{"compound": "CaScSe2", "space_group": "R-3m", "system": "(11-20) surface, 3.9 Å film", "method": "DFT-PBEsol", "density of states within about 0.2 eV of the Fermi level [states/eV per atom]": 0.935}
{"compound": "Hf4MoGe3", "space_group": "I4/mcm", "system": "(1 0 1) surface, slab thickness = 4.7 Å", "method": "DFT-PBEsol", "density of states within about 0.2 eV of the Fermi level [states/eV per atom]": 0.783}
{"compound": "ZrCd", "space_group": "P4/nmm", "system": "(1 1 0) surface, slab thickness = 8.7 Å", "method": "v2-sregTM", "density of states within about 0.2 eV of the Fermi level [states/eV per atom]": 0.874}
{"compound": "CaAu2GaAl", "space_group": "I-4m2", "system": "(1 0 0) surface, slab thickness = 4.1 Å", "method": "DFT-HSE06", "density of states within about 0.2 eV of the Fermi level [states/eV per atom]": 0.723}
{"compound": "HfNi2As2", "space_group": "P-3m1", "system": "(11-20) surface, 3.9 Å film", "method": "r²SCAN+rVV10", "density of states within about 0.2 eV of the Fermi level [states/eV per atom]": 0.631}
{"compound": "Hf4RhIn", "space_group": "P4/mmm", "system": "(110) surface, 6.8 Å film", "method": "DFT-r2SCAN", "density of states within about 0.2 eV of the Fermi level [states/eV per atom]": 0.806}
{"compound": "ZrAuIn", "space_group": "P-62m", "system": "(10-10) surface, slab thickness = 12.4 Å", "method": "DFT (LDA)", "density of states within about 0.2 eV of the Fermi level [states/eV per atom]": 0.829}
{"compound": "UCuGa", "space_group": "P6_3/mmc", "method": "DFT-HSE06", "density of states within about 0.2 eV of the Fermi level [states/eV per atom]": 0.323, "spin polarisation near the Fermi level [%]": 0.99, "largest spin moment on one atom [μB]": 2.381}